Simulation summary

## α-Al₂O₃, Wᵢ center, charge +2, spin 1, about S6 symmetry, nucleus: Al with 6 O at 1.82 to 2.00 Å, 3.71 Å from the atom with the most spin, mean of 6 alike
HSE06 hybrid DFT results
remark: the isotropic part lacks core polarization
isotropic ²⁷Al HFCC: 4.40 MHz
²⁷Al anisotropic hyperfine constant b (A∥ = a + 2b): 0.59 MHz

## w-AlN, C(N)–B(Al), charge 0, spin 1/2, about C1 symmetry, nucleus: Al with 3 N at 1.87 to 1.91 Å and 1 C at 2.02 Å, 2.02 Å from the atom with the most spin
r2SCAN on HSE06 geometries results
remark: the isotropic part lacks core polarization
isotropic ²⁷Al HFCC: -0.43 MHz
²⁷Al anisotropic hyperfine constant b (A∥ = a + 2b): 6.09 MHz

## α-quartz SiO₂ in P3₂21, Hf(Si)–Al(Si), charge 0, spin 1/2, about C1 symmetry, nucleus: Al with 4 O at 1.68 to 1.79 Å, part of the defect, 1.79 Å from the atom with the most spin
DD-PBE0 on HSE06 geometries results
remark: HSE06, which gave the structure, may spread the hole too far; the isotropic part lacks core polarization
isotropic ²⁷Al HFCC: -29.3 MHz
²⁷Al anisotropic hyperfine constant b (A∥ = a + 2b): 0.95 MHz

## α-quartz GeO₂ in P3₁21, Hf(Ge)–Al(Ge), charge 0, spin 1/2, about C1 symmetry, nucleus: Al with 4 O at 1.71 to 1.81 Å, part of the defect, 1.81 Å from the atom with the most spin
HSE06 hybrid DFT results
remark: HSE06, which gave the structure, may spread the hole too far; the isotropic part lacks core polarization
isotropic ²⁷Al HFCC: -29.4 MHz
²⁷Al anisotropic hyperfine constant b (A∥ = a + 2b): 0.73 MHz

## β-Si₃N₄, Si(N)–Al(Si), charge +1, spin 1/2, on the N site with 3 Si at a mean 1.73 Å, about C1 symmetry, nucleus: Al with 3 N at 1.77 to 1.79 Å and 1 Si at 2.49 Å, part of the defect, 2.49 Å from the atom with the most spin
DD-PBE0 on HSE06 geometries results
remark: this charge is never the stable one; the isotropic part lacks core polarization
isotropic ²⁷Al HFCC: -7.52 MHz
²⁷Al anisotropic hyperfine constant b (A∥ = a + 2b): 9.16 MHz

## β-Ga₂O₃ in C2/m, Fe(Ga)–Al(Ga), charge +1, spin 2, on the Ga site with 6 O at a mean 2.00 Å and the Ga site with 6 O at a mean 2.00 Å, about C1 symmetry, nucleus: Al with 6 O at 1.87 to 1.99 Å, part of the defect, 3.07 Å from the atom with the most spin
DD-PBE0 on HSE06 geometries results
remark: the ground state is unsure; the isotropic part lacks core polarization
isotropic ²⁷Al HFCC: 1.64 MHz
²⁷Al anisotropic hyperfine constant b (A∥ = a + 2b): 0.77 MHz